First-principles data

Within HSE06 (on a learned potential's structures, which DFT didn't relax again where its forces were small, with any size correction from that potential's own relaxations, and in HSE06's lattice), wolframite-type TaInO4 is found to have a migration barrier for interstitial Cu along the easiest path, by HSE06 of 0.423 eV.
In2O(PO4) in P-1 (ion: Cu, by: interstitial, directions: 1) was studied in HSE06 (on a learned potential's structures, which DFT didn't relax again where its forces were small, with any size correction from that potential's own relaxations, and in HSEsol's lattice) (remark: here with no correction for the supercell's size), where its migration barrier for interstitial Cu along the easiest path, by HSE06 equals 0.772 eV.
Within HSE06 (on a learned potential's structures, which DFT didn't relax again where its forces were small, with any size correction from that potential's own relaxations, and in HSE06's lattice), M'-TaYO4 in P2/c is found to have a migration barrier for interstitial Cu along the easiest path, by HSE06 of 0.595 eV.
Mn5O8 in C2/m was studied in HSE06 (on a learned potential's structures, which DFT didn't relax again where its forces were small, with any size correction from that potential's own relaxations, and in HSE06's lattice), where its migration barrier for interstitial Cu along the easiest path, by HSE06 equals 0.199 eV.